First-principles data

SnGeSeTe (No. 160), +1% uniaxial strain parallel to [0001] / r2SCAN+rVV10 / lattice constant a 4.180 Å / cell length c 43.52 Å / density 6.020 g cm⁻³ / mean NN distance 2.833 Å / shortest Te–X distance (X in the first shell) 2.831 Å / longest center-to-vertex distance in the Te coordination polyhedron 3.350 Å
Ba2Ir3Pt (C2/c) / PET-OMat-S (machine-learned potential) / Hill-averaged shear modulus GH 44.61 GPa / E_VRH 118.7 GPa / highest zone-center phonon frequency of the computed cell 143.8 cm-1 / energy per atom referenced to the R3̄m atomic arrangement -4.087 meV atom⁻¹ / Hill-averaged Poisson ratio 0.330 / polycrystalline longitudinal sound velocity 3.589 km s⁻¹
FeRh4ZnIn2 (P4/mmm) / rVV10 / elastic tensor component C13 133.1 GPa / elastic tensor component C33 221.9 GPa / elastic tensor component C44 80.20 GPa / maximum atom-resolved spin moment 3.261 μ_B / magnetocrystalline anisotropy energy (MAE, easy axis positive) -0.015 meV atom⁻¹ / K_MCA (> 0 for an easy axis) -0.151 MJ/m³
MgZn3S4 (R3m) / PET-MAD-S 1.6 (machine-learned potential) / mean atomic volume 20.3 A^3/atom
Y₃Ru₂Al (No. 123) / HSE06 / density of states within about 0.2 eV of the Fermi energy 0.430 states/eV per atom / Hill-averaged shear modulus GH 50.82 GPa / E_VRH 129.1 GPa / elastic tensor component C11 177.2 GPa / elastic tensor component C12 57.84 GPa / elastic tensor component C13 62.72 GPa
NpSi (No. 11), (100) in-plane biaxial strain of +4.5% / HSE06 / density of states within about 0.4 eV of the Fermi energy 0.567 states/eV per atom / maximum atom-resolved spin moment 3.770 μ_B
CrRh (Pmma), +1.8% shear strain between [010] and [001] / WC / theoretical energy gap 0.00 eV
Ir₅NiSe₈ (No. 216), lattice parameters set to Co₅NiSe₈ values / r²SCAN / density of states within about 0.4 eV of the Fermi energy 0.384 states/eV per atom
Pt₃CuNi₄ (No. 25) / MGGAC / magnetic moment per atom 0.53 μB per atom
mercury(II) tungstate (HgWO₄) (No. 15) / PBEsol / theoretical energy gap 2.18 eV
YScTi2V2Ir4 (C222), -4.5% biaxial strain in the (001) plane / HISS / theoretical energy gap 0.00 eV
HfAlCN (No. 156) / r²SCAN (remark: doubtful) / heat of formation -0.64 eV atom⁻¹